Si3P2 [C2/m, no. 12]
functional: DFT-r2SCAN
calculated VBM–CBM gap: 0.15 eV

Tl2HgSiS4 [I-42m, no. 121]
functional: DFT-HSE06
calculated VBM–CBM gap: 1.78 eV